Computed values

formula & symmetry & system & functional & remark & result & measured \\
\hline
TaSn$_3$SSe$_7$ & P3m1 & - & HSEsol & - & D(E) averaged from about 0.4 eV below to about 0.4 eV above E$_F$ 0.165 states/eV per atom & - \\
NiCuTe & F$\bar{4}$3m & neutral Ni interstitial, 24-atom host supercell, chemical potentials taken from the elemental phases & r²SCAN & - & defect formation enthalpy ΔH$_f$ 0.78 eV & - \\
Ni$_3$Ga$_7$ & Im$\bar{3}$m & neutral Ni-site vacancy, 40-atom simulation cell & PBEsol & - & D(E) averaged from about 0.4 eV below to about 0.4 eV above E$_F$ 0.250 states/eV per atom & - \\
HgZn$_2$S$_3$(0 1 0) surface & Fdd2 & film thickness 11.7 Å & BEEF-vdW & doubtful: it includes the strain energy of another functional's geometry & surface energy 0.35 J/m² & - \\
ordered Cs$_{0.5}$K$_{0.5}$CaSb & P4mm & - & AK13 & doubtful & hole conductivity effective mass (directional harmonic mean) 1.992 m0 & - \\
HfTi$_4$MoN$_6$ & C2/m & - & r²SCAN & - & unit-cell parameter a 10.09 Å; b-axis lattice constant 3.031 Å; cell length c 8.650 Å; ρ 7.621 g/cm^3; average nearest-neighbor distance 2.096 Å; interaxial angle β in the conventional cell 115.0 degrees & - \\
Sr$_4$Au$_5$Ge$_3$ & Cm & neutral Au-site vacancy (site 1 of 5), 36-atom host supercell, chemical potentials taken from the elemental phases & MACE-MPA-0 (machine-learned potential) & - & defect formation enthalpy ΔH$_f$ 1.17 eV & - \\
hexagonal Gd$_2$O$_2$S & - & - & PBEsol & - & unit-cell parameter a 3.818 Å; cell length c 6.595 Å; ρ 7.551 g/cm^3; average nearest-neighbor distance 2.402 Å; minimum nearest-neighbour distance 2.282 Å & a = 3.851, c = 6.667 Å (hexagonal La2O3 type), density = 7.34 g/cm³ \\
CaZrSi2O7 & C2 & Ga substituting for Si, 1 in 6 & HSE06 & - & calculated largest energy gap near the Fermi level 4.540 eV; calculated electronic gap between occupied and empty levels 1.968 eV; M$_{tot}$ per cell 1 Bohr magnetons; maximum atom-resolved spin moment 0.780 Bohr magnetons & - \\
K$_2$SiAsP & Ima2 & - & PBEsol+D3(BJ) & - & volume per atom 26.2 A^3/atom & - \\
TiRhP & P31m & neutral Ti-on-Rh antisite defect, 27-atom host supercell, chemical potentials taken from the elemental phases & WC & doubtful: it includes the strain energy of another functional's geometry & defect formation enthalpy ΔH$_f$ 0.12 eV & - \\
PbSn2S2Se & Cmc21 & (110) surface, 5.7 Å film & GW (G₀W₀@r2SCAN) & - & calculated E$_g$^dir 3.025 eV & - \\
CdHg$_2$STe$_2$(1 0 0) surface & Imm2 & film thickness 11.2 Å & LDA & - & calculated E$_g$^dir 0.345 eV & - \\
MgPbF$_6$(11$\bar{2}$0) surface & R$\bar{3}$ & film thickness 8.0 Å & HSE12 & - & calculated E$_g$^dir 5.247 eV & - \\
LaPd$_2$GeSb(1 1 0) surface & P4/nmm & film thickness 4.5 Å & HSE12 & doubtful: it includes the strain energy of another functional's geometry & surface energy 1.05 J/m² & - \\
CaNbO3 & Pnma & (100) surface, 11.3 Å film & r²SCAN & - & D(E) averaged from about 0.2 eV below to about 0.2 eV above E$_F$ 0.422 states/eV per atom & - \\